| formula | space group | case | functional | remark | result |
|---|---|---|---|---|---|
| Ag2AuAl | P4/mmm | - | SOGGA | - | elastic constant C13 124.6 GPa; elastic constant C33 145.7 GPa; elastic constant C44 52.49 GPa; Poisson's ratio (Hill average) 0.382; longitudinal speed of sound in a polycrystal 3.988 km/s; transverse speed of sound in a polycrystal 1.745 km/s |
| Fe$_{6}$PtCo | P-6m2, no. 187 | - | EAM (force field) | not the ground state | elastic constant C44 41.49 GPa; Poisson's ratio (Hill average) 0.408; longitudinal speed of sound in a polycrystal 4.207 km/s; transverse speed of sound in a polycrystal 1.658 km/s; elastic Debye temperature 247.1 K |
| FeZr$_{2}$Hf$_{4}$As$_{2}$ | Amm2, no. 38 | -3% [010] uniaxial strain | SOGGA | - | density of states within about 0.2 eV of the Fermi level 0.911 states/eV per atom; energy relative to the unstrained cell 9.659 meV/atom; uniaxial stress, positive in tension -5.314 GPa |
| Ga$_{3}$CuBa | I4mm, no. 107 | +0.8% equibiaxial strain in (001) | PBEsol | - | volume 21.0 Å³/atom |
| HfAu4Hg | C2/m | - | HSE06 | - | density of states within about 0.2 eV of the Fermi level 0.281 states/eV per atom |
| AlPd$_{3}$Ag$_{5}$ | Imm2, no. 44 | - | OFR2 | - | density of states within about 0.2 eV of the Fermi level 0.293 states/eV per atom |
| NaCd2InS4 | Amm2 | - | r2SCAN | - | median energy of the optical transitions 6.035 eV; energy relative to the I-42m order 76.43 meV/atom |
| Al$_{3}$InAsSb$_{3}$ | R3m, no. 160 | - | PBE0 | - | calculated smallest direct gap 1.602 eV |